Formula & Symmetry & Case & Theory & Remark & Result & lab value \\
\hline
tetragonal LiInF$_2$ & P4/mmm, no. 123 & - & PBEsol & - & formation enthalpy -2.05 eV/atom & - \\
monoclinic ordered GaP$_{0.5}$As$_{0.5}$ & Cm, no. 8 & (100) biaxial strain, ε = -2% & MACE-MPA-0 (machine-learned potential) & - & elastic strain energy 8.612 meV/atom; mean in-plane stress σ$_∥$ (positive = tensile) -3.143 GPa & - \\
rhombohedral germanium carbide (GeC) & R3m, no. 160 & - & PBEsol & - & formation enthalpy 0.36 eV/atom & - \\
monoclinic ordered Hf$_{0.5}$Ti$_{0.5}$SnO$_4$ & C2/m, no. 12 & - & LAK & - & formation enthalpy -2.83 eV/atom & - \\
orthorhombic GaBAsSb & Pmm2, no. 25 & - & AM05 & doubtful & average DOS within approximately ±0.2 eV of the Fermi level 0.043 states/eV per atom & - \\
Cs2AgCuO2 & C2/m & - & AM05 & - & computed minimum direct band gap 1.343 eV & - \\
hexagonal lead(II) sulfide (PbS) & P6$_3$mc, no. 186 & - & PBEsol & doubtful: it includes the strain energy of another functional's geometry & total-energy difference E − E_Cmcm 30.26 meV/atom & - \\
trigonal PtCu$_2$Al$_6$ & P$\bar{3}$m1, no. 164 & - & PET-OMat-S (machine-learned potential) & - & elastic constant C$_{44}$ 36.78 GPa; Poisson's ratio from the Hill-averaged bulk and shear moduli 0.327; aggregate compressional wave velocity V$_P$ 5.364 km s⁻¹; S-wave velocity of the polycrystalline material 2.720 km s⁻¹; Debye temperature from elastic constants 356.0 K & - \\
bcc vanadium & - & - & LDA & - & average DOS within approximately ±0.2 eV of the Fermi level 1.654 states/eV per atom; Fermi velocity averaged over the Fermi surface 4.257 10⁵ m/s; modulus of rigidity (Hill average) 26.53 GPa; Hill-averaged Young's modulus 76.33 GPa; elastic constant C$_{11}$ 315.3 GPa; elastic constant C$_{12}$ 153.1 GPa & shear modulus = 47 GPa (300 K), Young's modulus = 128 GPa (bcc), C11 = 229 GPa (bcc), C12 = 119.08 GPa (cubic, single crystal, 150 K) \\
orthorhombic KNa$_2$Cl$_3$ & Immm, no. 71 & +3% [100] uniaxial strain, lateral dimensions fixed & LDA & - & computed minimum direct band gap 4.780 eV & - \\
trigonal Sc$_3$B$_5$N$_8$ & P3m1, no. 156 & - & PBE+D3(BJ) & - & formation enthalpy -0.39 eV/atom & - \\
monoclinic Re$_3$MoS$_4$Se$_4$ & Pm, no. 6 & - & LDA & doubtful: it includes the strain energy of another functional's geometry & formation enthalpy -0.51 eV/atom & - \\
cubic IrNiSi & F$\bar{4}$3m, no. 216 & - & PBE & - & ρ 10.84 g cm⁻³; mean NN distance 2.404 Å; cell parameter a 5.551 Å; mean bond length between the Ir site and its 4 nearest neighbours 2.404 Å & - \\
M'-type yttrium tantalate & - & (010) biaxial strain, ε = -1% & PBEsol & doubtful: the result may have an error that comes from the set-up or the analysis & electron effective mass 1.71 m_e & - \\
ScSbSTe$_2$ & - & freestanding sheet & HSEsol & doubtful & electron affinity (EA) 4.35 eV & - \\
tetragonal BaSnO$_2$S & P4/mmm, no. 123 & external pressure of 10 GPa & PBE & - & cell parameter a 4.165 Å; unit cell dimension c 4.855 Å; ρ 6.311 g cm⁻³; mean NN distance 2.324 Å & - \\
PbSnSSe & Amm2 & -3% uniaxial strain along [100] & rev-vdW-DF2 & - & computed band-gap energy 0.57 eV & - \\
zinc blende gallium antimonide & F$\bar{4}$3m, no. 216 & - & PBE & doubtful & empirically estimated Vickers hardness 4.067 GPa; aggregate compressional wave velocity V$_P$ 3.903 km s⁻¹; S-wave velocity of the polycrystalline material 2.255 km s⁻¹; Debye temperature from elastic constants 239.8 K & Knoop hardness = 448 kgf/mm² (single crystal), longitudinal speed of sound = 4.3 km/s, transverse speed of sound = 2.52 km/s, Debye temperature = 266 K (zincblende, 300 K) \\
orthorhombic Ti$_3$Cu$_2$Al & Pmmn, no. 59 & - & AM05 & - & average DOS within approximately ±0.4 eV of the Fermi level 0.612 states/eV per atom & - \\
tetragonal Ga$_2$BC$_2$ & I4/mmm, no. 139 & - & optB88-vdW & - & average DOS within approximately ±0.2 eV of the Fermi level 0.144 states/eV per atom & - \\
WZ aluminum arsenide & - & - & HSE06 & - & computed band-gap energy 2.41 eV & AlAs (F-43m): band gap = 2.16 eV (approximate) \\
Ti2Nb5 & C2/m & +2% biaxial strain in the (001) plane, other dimensions held & PBE & - & average DOS within approximately ±0.2 eV of the Fermi level 1.651 states/eV per atom; elastic strain energy 13.98 meV/atom; mean in-plane stress σ$_∥$ (positive = tensile) 6.024 GPa & - \\
cubic KTO & - & -4.5% [111] uniaxial strain, lateral dimensions fixed & r2SCAN & doubtful: the result may have an error that comes from the set-up or the analysis & electron effective mass 0.41 m_e & unstrained KTaO3 (perovskite, Pm-3m): electron mass = 0.8 m_e (density-of-states, Seebeck coefficient) \\
orthorhombic AuGaF$_4$ & Cmmm, no. 65 & - & B3LYP & - & computed minimum direct band gap 2.370 eV & - \\
α-titanium & - & - & r2SCAN & - & average DOS within approximately ±0.2 eV of the Fermi level 0.906 states/eV per atom & - \\
K2PdF4 & I4/mmm & on the lattice of K2NiF4 & LDA & - & computed band-gap energy 0.00 eV & - \\
monoclinic Pt$_5$CoSi$_2$Ge & Pm, no. 6 & (001) biaxial strain, ε = +1% & PBEsol & - & cell parameter a 6.379 Å; lattice parameter b 3.634 Å; unit cell dimension c 6.328 Å; ρ 15.14 g cm⁻³; mean NN distance 2.390 Å; shortest Co nearest-neighbour distance 2.315 Å & - \\
zinc blende iron mononitride & - & external pressure of 6 GPa & LDA & doubtful & average DOS within approximately ±0.2 eV of the Fermi level 0.618 states/eV per atom; Fermi velocity averaged over the Fermi surface 3.840 10⁵ m/s & - \\
trigonal Hf$_2$ZrNb$_3$N$_6$ & P3m1, no. 156 & (0001) biaxial strain, ε = +2% & MACE-MPA-0 (machine-learned potential) & - & average volume per atom 11.6 Å³/atom & - \\
LaH2F & P4/mmm & - & PBE & - & direction-averaged hole mass m$_h$ (harmonic mean) 0.583 m_e; modulus of rigidity (Hill average) 12.85 GPa; Hill-averaged Young's modulus 34.59 GPa; elastic constant C$_{11}$ 73.72 GPa; elastic constant C$_{12}$ 5.45 GPa & - \\
hexagonal ordered Cd$_{0.5}$Hg$_{0.5}$Te & P$\bar{6}$m2, no. 187 & external pressure of 0.5 GPa & PBE & - & Fermi velocity averaged over the Fermi surface 2.816 10⁵ m/s & - \\
Ge3SiO8 & R-3 & +2.4% biaxial strain in the (0001) plane, other dimensions held & r²SCAN+D3(BJ) & - & electron effective mass 0.20 m_e & - \\